First-principles data

Formula & Symmetry & Functional & Result & measured \\
\hline
Tl2HfCl6 & Fm-3m & r2SCAN+rVV10 & m*_DOS,e 5.27 m0; lightest principal electron mass 2.13 m0; maximum directional electron effective mass 2.13 m0; energy separation to the next conduction band at the CBM 0.00 eV; hole density-of-states effective mass 5.60 m0; m_h* along the lightest direction 1.52 m0 & - \\
K2Ce(BO3)2 & R-3m & DFT-r2SCAN & m*_DOS,e 30.78 m0; energy separation to the next conduction band at the CBM 0.23 eV; hole density-of-states effective mass 3.01 m0; m_h* along the lightest direction 1.59 m0; m_h* along the heaviest direction 17.16 m0; energy separation to the next band at the valence band maximum 0.45 eV & - \\
MgZnAs4 & F222 & r2SCAN+rVV10 & m*_DOS,e 0.23 m0; lightest principal electron mass 0.18 m0; maximum directional electron effective mass 0.31 m0; energy separation to the next conduction band at the CBM 0.35 eV; hole density-of-states effective mass 0.37 m0; m_h* along the lightest direction 0.19 m0 & - \\
Na₂Sn₂O₃ & #31 & DFT-r2SCAN & m*_DOS,e 1.21 m0; lightest principal electron mass 0.35 m0; maximum directional electron effective mass 1.81 m0; energy separation to the next conduction band at the CBM 0.08 eV; hole density-of-states effective mass 0.92 m0; m_h* along the lightest direction 0.22 m0 & - \\
chalcopyrite zinc tin arsenide & - & r2SCAN+rVV10 & m*_DOS,e 0.03 m0; lightest principal electron mass 0.03 m0; maximum directional electron effective mass 0.04 m0; energy separation to the next conduction band at the CBM 1.05 eV; hole density-of-states effective mass 1.17 m0; m_h* along the lightest direction 0.36 m0 & hole mass = 0.35 m_e \\
KH2SI & Pmma & r2SCAN+rVV10 & m*_DOS,e 0.43 m0; lightest principal electron mass 0.39 m0; maximum directional electron effective mass 0.52 m0; energy separation to the next conduction band at the CBM 0.92 eV; hole density-of-states effective mass 3.74 m0; m_h* along the lightest direction 1.04 m0 & - \\
Hg₂AsBr & #51 & r2SCAN+D4 & m*_DOS,e 0.12 m0; smallest vertical gap to the next band up among states near the conduction band edge 0.96 eV; lightest principal electron mass 0.06 m0; maximum directional electron effective mass 0.21 m0; energy separation to the next conduction band at the CBM 1.06 eV; hole density-of-states effective mass 2.03 m0 & - \\
ZnGa₂SiN₄ & #121 & DFT-r2SCAN & m*_DOS,e 0.26 m0; lightest principal electron mass 0.26 m0; maximum directional electron effective mass 0.26 m0; energy separation to the next conduction band at the CBM 0.91 eV; hole density-of-states effective mass 5.18 m0; m_h* along the lightest direction 1.47 m0 & - \\
silicon diselenide (SiSe₂) & #122 & r2SCAN+rVV10 & m*_DOS,e 1.42 m0; lightest principal electron mass 0.44 m0; maximum directional electron effective mass 0.74 m0; energy separation to the next conduction band at the CBM 0.27 eV; hole density-of-states effective mass 2.88 m0; m_h* along the lightest direction 1.04 m0 & - \\
BiInBr6 & R-3 & r2SCAN+rVV10 & m*_DOS,e 2.63 m0; lightest principal electron mass 0.87 m0; maximum directional electron effective mass 1.24 m0; energy separation to the next conduction band at the CBM 1.59 eV; hole density-of-states effective mass 7.06 m0; m_h* along the lightest direction 2.10 m0 & - \\
Cu2MgTe2 & P-3m1 & r2SCAN+rVV10 & m*_DOS,e 0.75 m0; lightest principal electron mass 0.20 m0; maximum directional electron effective mass 0.23 m0; energy separation to the next conduction band at the CBM 2.12 eV; hole density-of-states effective mass 3.11 m0; m_h* along the lightest direction 0.96 m0 & - \\
BiSbTe₂S & #160 & DFT-r2SCAN & m*_DOS,e 0.12 m0; r2SCAN conduction-band effective mass in the lightest direction 0.12 m0; m_e* (r2SCAN, heaviest direction) 0.16 m0; energy separation to the next conduction band at the CBM 0.54 eV; hole density-of-states effective mass 0.14 m0; m_h* along the lightest direction 0.15 m0 & - \\
Ba₃Mn₂Cd₄Sb₆ & #164 & r2SCAN+rVV10 & m*_DOS,e 0.40 m0; lightest principal electron mass 0.09 m0; energy separation to the next conduction band at the CBM 0.02 eV; hole density-of-states effective mass 0.77 m0; m_h* along the lightest direction 0.29 m0; m_h* along the heaviest direction 4.24 m0 & - \\
NiAs-type MnSe & P63/mmc & DFT-r2SCAN & m*_DOS,e 3.13 m0; lightest principal electron mass 0.65 m0; maximum directional electron effective mass 4.16 m0; energy separation to the next conduction band at the CBM 1.37 eV; hole density-of-states effective mass 0.78 m0; m_h* along the lightest direction 0.32 m0 & - \\
TlGeIBr₂ & #8 & r2SCAN+rVV10 & m*_DOS,e 0.58 m0; lightest principal electron mass 0.07 m0; maximum directional electron effective mass 1.09 m0; energy separation to the next conduction band at the CBM 0.40 eV; hole density-of-states effective mass 0.13 m0; m_h* along the lightest direction 0.09 m0 & - \\
Tl₂HgSnS₄ & #121 & DFT-r2SCAN & m*_DOS,e 0.56 m0; lightest principal electron mass 0.38 m0; maximum directional electron effective mass 0.70 m0; energy separation to the next conduction band at the CBM 1.35 eV; hole density-of-states effective mass 0.83 m0; m_h* along the lightest direction 0.57 m0 & - \\
SrZn2O3 & Immm & DFT-r2SCAN & m*_DOS,e 0.31 m0; lightest principal electron mass 0.29 m0; maximum directional electron effective mass 0.34 m0; energy separation to the next conduction band at the CBM 3.00 eV; hole density-of-states effective mass 3.47 m0; m_h* along the lightest direction 0.47 m0 & - \\
LiSrAs & P63/mmc & r2SCAN+rVV10 & m*_DOS,e 1.323 m0; lightest principal electron mass 0.35 m0; maximum directional electron effective mass 1.076 m0; energy separation to the next conduction band at the CBM 0.57 eV; hole density-of-states effective mass 0.85 m0; m_h* along the lightest direction 0.389 m0 & - \\
SrSi6N8 & Imm2 & DFT-r2SCAN & m*_DOS,e 2.10 m0; lightest principal electron mass 0.98 m0; maximum directional electron effective mass 3.69 m0; energy separation to the next conduction band at the CBM 1.25 eV; hole density-of-states effective mass 3.67 m0; m_h* along the lightest direction 0.82 m0 & - \\
vanadium(V) oxide (V₂O₅) & #129 & r2SCAN+rVV10 & m*_DOS,e 4.67 m0; lightest principal electron mass 1.04 m0; energy separation to the next conduction band at the CBM 1.11 eV; hole density-of-states effective mass 2.21 m0; m_h* along the lightest direction 1.83 m0; m_h* along the heaviest direction 3.46 m0 & - \\
SrGa₂P₂ & #194 & r2SCAN+rVV10 & m*_DOS,e 1.22 m0; lightest principal electron mass 0.24 m0; maximum directional electron effective mass 1.47 m0; energy separation to the next conduction band at the CBM 0.19 eV; hole density-of-states effective mass 0.22 m0; m_h* along the lightest direction 0.09 m0 & - \\
CaGa₂O₂Se₂ & #164 & r2SCAN+rVV10 & m*_DOS,e 0.24 m0; lightest principal electron mass 0.18 m0; maximum directional electron effective mass 0.46 m0; energy separation to the next conduction band at the CBM 0.90 eV; hole density-of-states effective mass 1.68 m0; m_h* along the lightest direction 0.62 m0 & - \\
RbAuI3 & C2/m & r2SCAN+rVV10 & m*_DOS,e 1.10 m0; lightest principal electron mass 0.11 m0; energy separation to the next conduction band at the CBM 2.72 eV; hole density-of-states effective mass 1.03 m0; m_h* along the lightest direction 0.25 m0; m_h* along the heaviest direction 3.08 m0 & - \\
SrCu2GeSe4 & Ama2 & DFT-r2SCAN & m*_DOS,e 0.965 m0; lightest principal electron mass 0.428 m0; maximum directional electron effective mass 1.173 m0; energy separation to the next conduction band at the CBM 0.74 eV; hole density-of-states effective mass 1.81 m0; m_h* along the lightest direction 0.439 m0 & - \\
InSn2Ta3O10 & P4/mmm & DFT-r2SCAN & m*_DOS,e 1.66 m0; lightest principal electron mass 0.39 m0; energy separation to the next conduction band at the CBM 0.00 eV; hole density-of-states effective mass 1.07 m0; m_h* along the lightest direction 0.43 m0; m_h* along the heaviest direction 2.55 m0 & - \\
Sr₂BeO₃ & #64 & DFT-r2SCAN & m*_DOS,e 0.72 m0; lightest principal electron mass 0.45 m0; maximum directional electron effective mass 1.42 m0; energy separation to the next conduction band at the CBM 0.31 eV; hole density-of-states effective mass 2.71 m0; m_h* along the lightest direction 1.04 m0 & - \\
AlSi₃C₃N & #20 & r2SCAN+D4 & m*_DOS,e 0.51 m0; smallest vertical gap to the next band up among states near the conduction band edge 0.00 eV; lightest principal electron mass 0.30 m0; maximum directional electron effective mass 0.37 m0; energy separation to the next conduction band at the CBM 0.00 eV; hole density-of-states effective mass 2.56 m0 & - \\
Li₂TlBO₃ & #59 & DFT-r2SCAN & m*_DOS,e 1.39 m0; lightest principal electron mass 0.23 m0; maximum directional electron effective mass 2.49 m0; energy separation to the next conduction band at the CBM 0.00 eV; hole density-of-states effective mass 1.31 m0; m_h* along the lightest direction 0.33 m0 & - \\
CuAuI₂ & #49 & DFT-r2SCAN & m*_DOS,e 0.23 m0; lightest principal electron mass 0.23 m0; maximum directional electron effective mass 0.26 m0; energy separation to the next conduction band at the CBM 0.54 eV; hole density-of-states effective mass 1.36 m0; m_h* along the lightest direction 0.74 m0 & - \\
Tl₁₂V₄As₂O₂₁ & #162 & DFT-r2SCAN & m*_DOS,e 5.25 m0; lightest principal electron mass 2.76 m0; maximum directional electron effective mass 6.33 m0; energy separation to the next conduction band at the CBM 0.00 eV; hole density-of-states effective mass 1.04 m0; m_h* along the lightest direction 0.88 m0 & - \\
Cd(OH)Br & P63mc & r2SCAN+rVV10 & m*_DOS,e 0.27 m0; lightest principal electron mass 0.25 m0; maximum directional electron effective mass 0.29 m0; energy separation to the next conduction band at the CBM 2.55 eV; hole density-of-states effective mass 6.79 m0; m_h* along the lightest direction 1.81 m0 & - \\
Tl2LaI5 & P21/m & r2SCAN+rVV10 & m*_DOS,e 4.66 m0; lightest principal electron mass 4.00 m0; energy separation to the next conduction band at the CBM 0.15 eV; hole density-of-states effective mass 1.62 m0; m_h* along the lightest direction 0.33 m0; energy separation to the next band at the valence band maximum 0.20 eV & - \\